DFT results

ZnBeS2 in R3m (temperature: 300) was studied in Boltzmann equation in PET-MAD, on a structure that the potential relaxed and DFT didn't, where its share of the lattice thermal conductivity that is tunnelling between modes at 300 K by the Boltzmann equation in a learned potential equals 1.00 %, its share of the heat-carrying phonons' scattering that is by four-phonon collisions at 300 K by the Boltzmann equation in a learned potential equals 7.0 %, its free path beyond which half of the heat is carried at 300 K by the Boltzmann equation in a learned potential equals 148.5 nm, its lattice thermal conductivity along a at 300 K by the Boltzmann equation in a learned potential equals 30.66 W/(m K), its lattice thermal conductivity along b at 300 K by the Boltzmann equation in a learned potential equals 30.66 W/(m K) and its lattice thermal conductivity along c at 300 K by the Boltzmann equation in a learned potential equals 25.47 W/(m K).
Within DFT-r2SCAN, tetragonal ordered Mg0.125Hg0.5Cd0.375 in No. 139 is found to have a root-mean-square Fermi velocity of 13.03 10⁵ m/s.
orthorhombic Ag2HgAsP in No. 36 was studied in DFT-r2SCAN, where its shear modulus equals 12 GPa and its Young's modulus equals 34 GPa.
tetragonal W7N(001) surface in No. 87 was studied in DFT-r2SCAN, where its surface energy equals 3.3 J/m2.
Within DFT-r2SCAN, orthorhombic Zr6S in No. 22 is found to have a shear modulus of 40 GPa and a Young's modulus of 107 GPa.
triclinic Pb3BiNiNb3O13 in No. 1 was studied in DFT-r2SCAN, where its largest atomic moment equals 1.64 μB, its magnetisation equals 0.00 T and its lead of parallel spins over the best other order equals -7 meV per magnetic atom.
Within MPB, on r²SCAN with the gap of HSE06, rhombohedral ordered MgHf0.5Ti0.5O3 in No. 146 is found to have a shortest wavelength at which a waveguide's dispersion is anomalous of 611 nm.
Within DFT-HSE06, rhombohedral Sr3SnTe4 in No. 166 is found to have a calculated least direct gap of 1.95 eV.
orthorhombic LaNiH4 in No. 63 was studied in DFT-r2SCAN, where its energy of formation equals -0.5 eV/atom.
Within DFT-r2SCAN, tetragonal BeSiB2As4(100) surface in No. 82 is found to have a surface energy of 1.6 J/m2.
Within vdW-DF3-opt2, Cs2LaS2 in R-3m is found to have a volume of 41 Å³/atom.
Within DFT-r2SCAN, cubic Si27As4(110) surface in No. 217 is found to have a surface energy of 1.5 J/m2.
YCoSn in Pnma was studied in DFT-r2SCAN, where its density equals 7.00 g/cm³, its energy above competing phases equals 66 meV/atom, its cohesive energy equals 4.54 eV/atom and its states at Fermi level equals 0.53 per eV per atom.
rhombohedral Li2Zn2S3 in No. 166 was studied in r²SCAN with the gap of HSE06, with independent particles, where its highest principal long-wave refractive index equals 2.51 and its energy of the single oscillator that stands for its dispersion equals 6.4 eV.
Within derived from AMSET without the carriers' screening of phonons (r²SCAN's bands fitted to HSE06's, with spin-orbit coupling), and from the phonons' Boltzmann equation (r²SCAN+rVV10), monoclinic Te8S in No. 5 (temperature: 300) is found to have a peak figure of merit with holes at 600 K for the lattice scaled from 300 K of 1.45.
Within r²SCAN+rVV10, orthorhombic BeCN2 in No. 38 is found to have an energy of formation of -0.5 eV/atom.
Within DFT-r2SCAN, tetragonal SrPd2Al2 in No. 129 is found to have a volume of 20 Å³/atom.
rhombohedral Ti6B2C3O2 in No. 166 was studied in DFT-r2SCAN, where its resistivity at 300 K of a square wire 8 nm wide in r2SCAN equals 26.3 μΩ cm.
Within DFT-r2SCAN, tetragonal Pt3SeS2 in No. 131 is found to have an energy of formation of -0.5 eV/atom.
orthorhombic Ac2PbSe in No. 63 was studied in r²SCAN+rVV10, where its calculated band gap equals 0.0 eV.
Within DFT-r2SCAN, tetragonal Hf2NiPdGe2 in No. 115 is found to have a net moment of 0.0 μB/atom.
Within DFT-r2SCAN, orthorhombic CaMg5Ta2O2N6 in No. 44 is found to have a net moment of 0.0 μB/atom.
Within Ziman's formula (on r²SCAN's electron-phonon coupling, with PBEsol's spin-orbit correction), tetragonal RbZn2Sb2 in No. 139 (spin-orbit: if heavy) is found to have a rise of the phonon-limited resistivity with temperature at 300 K in r2SCAN, with any correction for spin-orbit coupling of 0.341 % per K.
TiNbO3N in C2/m was studied in r²SCAN+U, where its electronic permittivity equals 6.49, its lowest optical vibration at Γ equals 88 cm⁻¹ and its highest vibration at Γ, with the longitudinal shift equals 941 cm⁻¹.
Within HSE06, with r²SCAN's spin-orbit correction, NaLiZn4In2Te8 in Pm is found to have a calculated band gap in the photodiode of 1.77 eV.
Within r²SCAN+rVV10, the (31-2) surface of TiNb3Te3I5 in Cm (remark: may be polar) is found to have a surface energy of 0.4 J/m2.
infinite-layer LaNiO2 was studied in DFT-r2SCAN, where its density equals 7.26 g/cm³, its energy above competing phases equals 145 meV/atom, its cohesive energy equals 6.02 eV/atom and its states at Fermi level equals 0.10 per eV per atom.
orthorhombic ZrSn2O6 in No. 65 was studied in DFT-r2SCAN, where its volume equals 12 Å³/atom.
Within r²SCAN+rVV10, tetragonal Ca3AgHgN3 in No. 107 is found to have an energy of formation of -0.6 eV/atom.
Within DFT-r2SCAN, CaAl2O4 in P63mc is found to have a net moment of 0.0 μB/atom.
cubic Ag6Ge4Si6P12S in No. 217 (temperature: 900, bands: hse06, carriers: holes, doping: 19) was studied in strained cells' levels (r²SCAN, without spin-orbit coupling), where its holes' deformation potential equals 0.8 eV.
tetragonal Ga2SiPo in No. 122 (start: r²SCAN, carriers: holes) was studied in G0W0@r²SCAN, where its hole mass by G0W0, in the lightest direction equals 0.25 mₑ, its hole mass by G0W0, in the heaviest direction equals 0.29 mₑ, its assured density-of-states mass of the holes by G0W0 equals 0.25 mₑ, its complexity factor of the holes by G0W0 equals 0.9 and its assured complexity factor of the holes by G0W0 equals 0.9.